Calculated properties

- AuAlTeSe in P4/nmm, -1.5% biaxial strain in the (001) plane: r2SCAN density of states within about 0.2 eV of the Fermi level 0.200 states/eV per atom